At the r2SCAN level, Sr2AgAu4Zn3 (space group P-4m2) shows a strontium electric field gradient (V_zz) of 0.95 ×10²¹ V/m², a η of the EFG at Sr of 0.69, a size of the Sr NMR quadrupolar coupling C_Q of 7.02 MHz, a highest ν_NQR(Sr) of 1.12 MHz, a silver electric field gradient (V_zz) of 3.40 ×10²¹ V/m² and a η of the EFG at Ag of 0.00.

According to r2SCAN+rVV10, Cs2AgHgCl6 (space group I4/mmm) has a bandgap pressure coefficient α_P of -205 meV/GPa, a theoretical V(dE_g/dV) of 4.47 eV, a theoretical hydrostatic deformation potential of the lowest direct gap (dE/d ln V) of 2.49 eV, a fractional change in magnetic moment per fractional change in volume of 3.39 and a bulk modulus (K) of 21.7 GPa.

At the r2SCAN level, RhVO4 (space group I4_1md) shows a VB1–VB2 splitting of 0.64 eV.

According to r2SCAN, Mg2Ga3 (space group P4/mbm) has a ħω_p of 7.61 eV, an rms Fermi velocity ⟨v_F²⟩^(1/2) of 11.2 ×10⁵ m/s, a λ × ρ_0 of 9.95 ×10⁻¹⁶ Ω m², a smallest intraband plasma frequency of 7.38 eV, a maximum Drude plasma frequency of 7.72 eV and a ρ_0λ along the best axis of 9.68 ×10⁻¹⁶ Ω m².

According to r2SCAN, YCu4 (space group I4/mmm) (remark: metallic, and in good metals electrons carry most of the heat) has a B/G of 7.18, a longitudinal acoustic velocity of 4.17 km/s, a transverse elastic wave velocity v_t of 1.43 km/s, a mean sound velocity v_m of 1.62 km/s, a Debye temperature θ_D of 195 K and a theoretical minimum κ_L of 0.64 W/(m·K).

According to r2SCAN+rVV10, SrSnSb (space group Cmcm) has an electron occupation of the 5s subshell per tin atom of 1.6, a mean energy of the filled tin 5s states measured from the Fermi level of -7.60 eV, an electron occupation of the 5p subshell per tin atom of 2.6, an electron occupation of the 5s subshell per antimony atom of 1.7, a mean energy of the filled antimony 5s states measured from the Fermi level of -9.77 eV and an electron occupation of the 5p subshell per antimony atom of 4.2.

According to r2SCAN+rVV10, C16H13BBrNO2 (space group P2_1) has a V/N of 10 Å³ per atom.

According to r2SCAN+rVV10, KAgAuBr6 (space group P1) has an electron DOS mass m_de of 4.6 m₀, a 300 K effective density of conduction-band states N_C of 2.5e+20 per cm³, a CB1–CB2 separation within the CBM spin channel of 0.56 eV, a spin splitting between the conduction band edges of 0.59 eV, an effective hole mass of 3.8 m₀ and a density of states effective mass of holes of 4.0 m₀.

According to r2SCAN, PdGe4 (space group Ccce) has a reflectivity for light of wavelength 450 nm of 69 %, a reflectivity for light of wavelength 550 nm of 67 %, a reflectivity for light of wavelength 633 nm of 66 % and a reflectivity for light of wavelength 650 nm of 66 %.

According to r2SCAN, NbRhIrIn (space group I-4m2) has an indium electric field gradient (V_zz) of 4.14 ×10²¹ V/m², a η of the EFG at In of 0.00, a size of the In NMR quadrupolar coupling C_Q of 77.4 MHz and a highest ν_NQR(In) of 12.9 MHz.

According to r2SCAN, fluorite-type PrH2 has a DOS at the Fermi level of 0.26 per eV per atom.

At the r2SCAN+rVV10 level, Ba5SnBi2 (space group Pnma) shows an electron occupation of the 5p subshell per barium atom of 6.0, a VBM-referenced center of mass of the occupied Ba 5p partial DOS of -13.76 eV, an electron occupation of the 5s subshell per tin atom of 1.7, a VBM-referenced center of mass of the occupied Sn 5s partial DOS of -5.96 eV, an electron occupation of the 5p subshell per tin atom of 4.4 and a VBM-referenced center of mass of the occupied Sn 5p partial DOS of -0.51 eV.